Compound, Symmetry, System, Method, Remark, Theoretical minimum direct band gap [eV]
MgZn3Sn2Si2N8, C2, -, HSE06@PBE, -, 2.753
TiGeO4, F-43m, 4.5 GPa, BLYP, -, 4.353
InGa2AlO6, Cm, strained +0.75% in shear between [001] and [010], PBE, -, 2.208
GeTiO3, R-3, -, WC, doubtful: it relaxed to a cell whose proportions differ from the given one's by over 8%, 1.660